1. SmPd2Pb (Pmma): DFT (PBEsol) crystallographic density Dx 11.00 g/cm^3, D(EF) 0.43 per eV per atom
2. β′-As2Te3 (P21/m), (001) surface: r²SCAN+D4 E_surf 0.14 J/m^2
3. Ag2ZnSnS4 (I-42m), (001) facet: DFT (r2SCAN) (remark: may be polar) E_surf 1.14 J/m^2
4. Ta9C2N7 (R-3m): DFT (r2SCAN) magnetization M 0.00 Bohr magnetons per atom
5. TlGa3(BO3)4 (P2_1/c): hybrid DFT (HSE06) computed bandgap 4.65 eV
6. Ca4Fe14O25 (R32): r²SCANh computed bandgap 1.92 eV
7. ReSeS (P-1): r²SCAN+rVV10 bulk elastic modulus 56 GPa
8. CaHo2MgSe4 (I4/mmm): DFT (r2SCAN) (remark: 4f moments left out) magnetization M 0.00 Bohr magnetons per atom
9. Mg2HfSn2Se8 (P2_12_12_1): r²SCAN+rVV10 enthalpy of formation -0.96 eV/atom
10. Tc6CoIr3 (P21/m): DFT (r2SCAN) maximum local magnetic moment 1.16 Bohr magnetons, magnetization 0.00 T, magnitude of the spin polarisation of the Fermi-level density of states 0.00 %, min(E_non-FM) − EFM -10 meV per magnetic atom
11. Hf6Ta3Sn4C6 (P-3m1), (0001) facet: DFT (r2SCAN) E_surf 0.49 J/m^2
12. RuNbO4 (P2_1/c), (11-1) facet: DFT (r2SCAN) E_surf 1.28 J/m^2
13. KSnBr3 (Pnma), K vacancy: the study of a defect (r²SCAN, against HSE06's band edges) mid-gap defect formation energy in the most favourable chemical-potential limit -0.43 eV
14. ordered Sn0.025Ge0.625Si0.35 (P-4), (100) facet: DFT (r2SCAN) E_surf 1.16 J/m^2
15. Ti4Au2Al3 (I4/mmm): DFT (r2SCAN) bulk elastic modulus 125 GPa
16. HfGeTe4 (Cmc2_1), neutral Ge vacancy: r²SCAN+rVV10 net magnetic moment of the vacancy supercell relative to the pristine supercell 0.00 Bohr magnetons